DFT results

[PBEsol on rescaled r2SCAN geometries] WC [P-6m2], B migration by the interstitial mechanism, on the way B takes a site of C and pushes that atom out (remark: not checked against measurements; a lower path may have been missed): E_m (3D diffusion, without ZPE) = 5.59 eV, 3D diffusion barrier with r2SCAN zero-point correction = 5.58 eV
[r²SCAN] tetragonal Ta [P42/mnm, tetragonal], He diffusing interstitially (remark: not checked against measurements): E_m (3D diffusion, without ZPE) = 0.51 eV, E_m (3D diffusion, with ZPE) = 0.52 eV